Simulation summary

1. Ge on Si's site with added H near the interface of nitrided SiO2 on the polar faces of 4H-SiC, interface 1 of nitrided SiO₂ on Si-face 4H-SiC (0001), 3.2 Å into the 4H-SiC: HSE06 (remark: one site in one model; shallow levels aren't counted) stable charge with the Fermi level at the VBM of 4H-SiC 1 e, stable charge with the Fermi level at the CBM of 4H-SiC -1 e